Calculated properties

With PBEsol, we obtain for W2MoO9 [Cmmm] (+1.5% uniaxial strain along [001]) an energy difference ΔE with respect to the unstrained lattice of 5.421 meV per atom and a uniaxial stress σ (positive in tension) of 7.901 GPa.
With CHGNet 0.3.0 (machine-learned potential), we obtain for FeSe [P63/mmc] (+1.5% uniaxial strain along [1-100]) an energy difference ΔE with respect to the unstrained lattice of 1.045 meV per atom and a uniaxial stress σ (positive in tension) of 1.181 GPa.
Calculations on Zn₂InAlO₅ [P6₃/mmc] (under biaxial strain of +1% in the (0001) plane) with WC yield an energy difference ΔE with respect to the unstrained lattice of 1.787 meV per atom and a mean in-plane stress σ_∥ (positive = tensile) of 2.506 GPa.
Calculations on a two-dimensional structure of AgP₂BiSe₆ (both in-plane lattice constants changed by +3%) with PET-MAD-S 1.6 (machine-learned potential) yield an energy difference ΔE with respect to the unstrained lattice of 10.97 meV per atom and an average in-plane stress σ_2D (+ tensile, − compressive) of 1.443 N/m.
With Stillinger-Weber (force field), we obtain for Cd₂SeTe [R3m] (under biaxial strain of +2% in the (0001) plane) an energy difference ΔE with respect to the unstrained lattice of 7.061 meV per atom and a mean in-plane stress σ_∥ (positive = tensile) of 1.806 GPa.
With PBE, we obtain for Ge3N2P2 [Pm] (+2% biaxial strain in the (001) plane) (remark: doubtful) an energy difference ΔE with respect to the unstrained lattice of 7.052 meV per atom.
Calculations on ZnSiO₃ [Imm2] (biaxially strained by +2.4% in the (100) plane, cell otherwise fixed) with rigid-ion Morse (force field) yield an energy difference ΔE with respect to the unstrained lattice of 13.47 meV per atom and a mean in-plane stress σ_∥ (positive = tensile) of 9.104 GPa.
With PBEsol, we obtain for In₂AlGaO₆ [Cm] (under biaxial strain of -1.6% in the (001) plane) an energy difference ΔE with respect to the unstrained lattice of 3.346 meV per atom and a mean in-plane stress σ_∥ (positive = tensile) of -2.614 GPa.
With PBEsol, we obtain for In₂Ge₂O₇ [Fd3̄m] (under biaxial strain of +2.4% in the (001) plane) an energy difference ΔE with respect to the unstrained lattice of 14.92 meV per atom and a mean in-plane stress σ_∥ (positive = tensile) of 9.457 GPa.
Calculations on NaCsGeCl₆ [F4̄3m] (biaxially strained by +1.6% in the (110) plane, cell otherwise fixed) with PBEsol yield an energy difference ΔE with respect to the unstrained lattice of 0.476 meV per atom and a mean in-plane stress σ_∥ (positive = tensile) of 0.558 GPa.
Calculations on PbGe₂Se₃ [P3̄m1] (biaxially strained by +1.6% in the (0001) plane, cell otherwise fixed) with PBE yield an energy difference ΔE with respect to the unstrained lattice of 4.395 meV per atom and a mean in-plane stress σ_∥ (positive = tensile) of 1.796 GPa.
With LDA, we obtain for Ga₂InAl₂N₅ [R3m] (under biaxial strain of +1% in the (0001) plane) an energy difference ΔE with respect to the unstrained lattice of 3.287 meV per atom and a mean in-plane stress σ_∥ (positive = tensile) of 5.759 GPa.
Calculations on Mo2SeTe3 [P3m1] (+0.5% uniaxial strain along [11-20]) with LDA yield an energy difference ΔE with respect to the unstrained lattice of 0.249 meV per atom and a uniaxial stress σ (positive in tension) of 0.678 GPa.
With PET-MAD-S 1.6+D3(BJ) (machine-learned potential), we obtain for Mg₂SnGeN₄ [Pc] (under biaxial strain of +1.5% in the (100) plane) an energy difference ΔE with respect to the unstrained lattice of 4.971 meV per atom and a mean in-plane stress σ_∥ (positive = tensile) of 4.151 GPa.
Calculations on BaSrHfTiO₆ [Cm] (+1% uniaxial strain parallel to [001]) with r2SCAN yield an energy difference ΔE with respect to the unstrained lattice of 1.024 meV per atom and a uniaxial stress σ (positive in tension) of 2.708 GPa.
Calculations on SiGe7 [P-43m] (+1.6% biaxial strain in the (111) plane) with PET-OMAD-S (machine-learned potential) yield an energy difference ΔE with respect to the unstrained lattice of 5.340 meV per atom and a mean in-plane stress σ_∥ (positive = tensile) of 2.314 GPa.
Calculations on WMoSi₄ [P2] (under biaxial strain of +2% in the (001) plane) with PET-OMat-S (machine-learned potential) yield an energy difference ΔE with respect to the unstrained lattice of 14.40 meV per atom and a mean in-plane stress σ_∥ (positive = tensile) of 8.298 GPa.
Calculations on alpha-SnS (under biaxial strain of -2.4% in the (100) plane) with rVV10 yield an energy difference ΔE with respect to the unstrained lattice of 8.129 meV per atom and a mean in-plane stress σ_∥ (positive = tensile) of -2.206 GPa.
With MACE-MPA-0 (machine-learned potential), we obtain for RuCoNiSi₆ [P3m1] (shear strain of +2.25% between the [0001] and [11̄00] directions) an energy difference ΔE with respect to the unstrained lattice of 0.929 meV per atom and a σ_shear of 0.966 GPa.
Calculations on zinc-blende SiGe [F4̄3m] (under biaxial strain of +1.2% in the (110) plane) with Tersoff (force field) yield an energy difference ΔE with respect to the unstrained lattice of 3.562 meV per atom and a mean in-plane stress σ_∥ (positive = tensile) of 2.193 GPa.
Calculations on SnSi₃Ge₄ [Amm2] (under biaxial strain of -3% in the (010) plane) with GFN1-xTB (tight binding) yield an energy difference ΔE with respect to the unstrained lattice of 17.13 meV per atom and a mean in-plane stress σ_∥ (positive = tensile) of -3.727 GPa.
Calculations on TaNbCo₆ [P4/mmm] (-1% uniaxial strain parallel to [100]) with MACE-MPA-0 (machine-learned potential) yield an energy difference ΔE with respect to the unstrained lattice of 0.804 meV per atom and a uniaxial stress σ (positive in tension) of -2.089 GPa.
With SevenNet-l3i5+D3(BJ) (machine-learned potential), we obtain for CuNbO₃ [R3̄c] (biaxially strained by +2% in the (0001) plane, cell otherwise fixed) an energy difference ΔE with respect to the unstrained lattice of 13.55 meV per atom and a mean in-plane stress σ_∥ (positive = tensile) of 9.131 GPa.
With MACE-MPA-0 (machine-learned potential), we obtain for cubic BaNbO₃ (under biaxial strain of -1% in the (001) plane) an energy difference ΔE with respect to the unstrained lattice of 2.914 meV per atom and a mean in-plane stress σ_∥ (positive = tensile) of -3.332 GPa.